DFT results

Formula & Space group & System & Method & Remark & Result \\
\hline
SiO2 & Fddd & +1% uniaxial strain along [100], other dimensions held & BKS (force field) & - & energy relative to the unstrained cell 0.969 meV/atom; uniaxial stress, positive in tension 2.266 GPa \\
TiVSi4 & Amm2 & -1.2% biaxial strain in the (010) plane & PBEsol & - & energy relative to the unstrained cell 3.160 meV/atom; mean in-plane stress, positive in tension -3.186 GPa \\
high-temperature tetragonal NbPO5 & - & -3% biaxial strain in the (001) plane, other dimensions held & PET-OMat-S (machine-learned potential) & - & energy relative to the unstrained cell 25.67 meV/atom; mean in-plane stress, positive in tension -11.30 GPa \\
Pt3Ni3GeSi5 & Pm & +3.6% shear strain between [010] and [001] & SevenNet-0 (machine-learned potential) & - & energy relative to the unstrained cell -1.042 meV/atom; shear stress -0.345 GPa \\
GaBS2 & P-6m2 & -2.4% biaxial strain in the (0001) plane & LDA & - & energy relative to the unstrained cell 15.57 meV/atom; mean in-plane stress, positive in tension -6.206 GPa \\
wurtzite GaP & P63mc & +0.75% biaxial strain in the (0001) plane & PET-OMat-S (machine-learned potential) & - & energy relative to the unstrained cell 1.375 meV/atom; mean in-plane stress, positive in tension 1.401 GPa \\
ordered Sn0.5Si0.5O2 & Cmmm & -3% biaxial strain in the (001) plane & LDA & - & energy relative to the unstrained cell 26.36 meV/atom; mean in-plane stress, positive in tension -15.11 GPa \\
TiWO5 & Pm & -2% biaxial strain in the (001) plane & PET-OMat-S (machine-learned potential) & - & energy relative to the unstrained cell 14.66 meV/atom; mean in-plane stress, positive in tension -9.262 GPa \\
rock-salt LiCl & Fm-3m & +2% biaxial strain in the (110) plane & PET-OMAD-S (machine-learned potential) & - & energy relative to the unstrained cell 2.836 meV/atom; mean in-plane stress, positive in tension 1.370 GPa \\
Ti3AlC2 MAX phase & - & -0.5% biaxial strain in the (0001) plane & PET-MAD-S 1.6 (machine-learned potential) & - & energy relative to the unstrained cell 0.710 meV/atom; mean in-plane stress, positive in tension -1.786 GPa \\
ordered Mg0.5Zn0.5O & P4/mmm & -3% biaxial strain in the (001) plane & rigid-ion Morse (force field) & - & energy relative to the unstrained cell 20.32 meV/atom; mean in-plane stress, positive in tension -12.65 GPa \\
Ga2Al3NP4 & Cm & -1.5% biaxial strain in the (100) plane & GFN1-xTB (tight binding) & - & energy relative to the unstrained cell 4.125 meV/atom; mean in-plane stress, positive in tension -2.275 GPa \\
Ta4Co7Cu & C2/m & -0.5% biaxial strain in the (100) plane & EAM (force field) & - & energy relative to the unstrained cell 0.616 meV/atom; mean in-plane stress, positive in tension -1.544 GPa \\
half-Heusler YPdBi & - & +3% uniaxial strain along [110], other dimensions held & PET-MAD-S 1.6 (machine-learned potential) & - & energy relative to the unstrained cell 9.223 meV/atom; uniaxial stress, positive in tension 3.824 GPa \\
Zr4ZnGeC2 & P-6m2 & -1.2% uniaxial strain along [11-20] & SevenNet-0 (machine-learned potential) & - & energy relative to the unstrained cell 0.874 meV/atom; uniaxial stress, positive in tension -1.361 GPa \\
In2AlP2Sb & Imm2 & +2% uniaxial strain along [001] & r2SCAN & - & energy relative to the unstrained cell 2.040 meV/atom; uniaxial stress, positive in tension 1.260 GPa \\
Sr2HfZrO6 & P4/mcc & -0.75% biaxial strain in the (001) plane & SevenNet-l3i5 (machine-learned potential) & - & energy relative to the unstrained cell 1.405 meV/atom; mean in-plane stress, positive in tension -2.138 GPa \\
Ga4P3As & P-4m2 & -0.8% biaxial strain in the (001) plane & LDA & - & energy relative to the unstrained cell 1.180 meV/atom; mean in-plane stress, positive in tension -1.127 GPa \\
PtCu & P4mm & -4.5% uniaxial strain along [100] & LDA & doubtful & energy relative to the unstrained cell 19.92 meV/atom \\
TiSn2S6 & - & sheet, -0.75% biaxial strain in its plane & LDA & - & energy relative to the unstrained cell 1.310 meV/atom; mean in-plane stress, positive in tension -0.714 N/m \\
In2Ga2P3As & R3m & -3% uniaxial strain along [0001] & GFN1-xTB (tight binding) & - & energy relative to the unstrained cell 7.220 meV/atom; uniaxial stress, positive in tension -3.100 GPa \\
MgNd2Cu2 & P4/mbm & -1.6% biaxial strain in the (001) plane & MACE-MPA-0 (machine-learned potential) & - & energy relative to the unstrained cell 1.933 meV/atom; mean in-plane stress, positive in tension -0.787 GPa \\
Ge2Si & I-4m2 & +1% biaxial strain in the (110) plane & Tersoff (force field) & - & energy relative to the unstrained cell 2.044 meV/atom; mean in-plane stress, positive in tension 1.491 GPa \\
NaCl-type NaBr & - & +3% uniaxial strain along [001] & r²SCAN+rVV10 & - & energy relative to the unstrained cell 2.089 meV/atom; uniaxial stress, positive in tension 1.133 GPa \\